DFT results

TiAs [P4/nmm] by PET-MAD-S 1.6 (machine-learned potential) (remark: doubtful) → lowest optical phonon at the zone centre (negative if imaginary) 29.24 cm⁻¹